Calculated properties

We ran HSE06 on orthorhombic Zn3MgNa2K2P4 (space group Fmm2) (+3% [100] uniaxial strain) and found that its calculated smallest direct gap is 1.570 eV, its energy relative to the unstrained cell is 4.442 meV/atom and its uniaxial stress, positive in tension is 2.095 GPa.